Formula  Space group  Method  Atomic volume [Å³ per atom]
PbFCl-type CaFI  -  PET-MAD-S 1.6 (machine-learned potential)  24.2
rhombohedral Cd1 Pb1 S1 Se1  R3m  PET-OMAD-S (machine-learned potential)  23.8